{"formula": "monoclinic Ba4Sb3AsO14", "sg": "C2/m", "xc": "r2SCAN", "remark": "doubtful: the cell and its end members may not have kept one structure", "formation energy referenced to the Imma phases of Ba2Sb2O7 and Ba2As2O7 [meV per atom]": -9.090}